Computed values

We ran harmonic transition-state theory on RPBE//rev-vdW-DF2 on the reaction Ir(CH2CH)* → Ir* + CH2CH* on Ir(100) and found that its log10 of the forward rate constant in s⁻¹ (200 °C) is 6.4, its log10 of the forward rate constant in s⁻¹ (300 °C) is 7.5, its log10 of the forward rate constant in s⁻¹ (400 °C) is 8.3 and its log10 of the backward rate constant in s⁻¹ (300 °C, per site at unit coverages) is 6.7.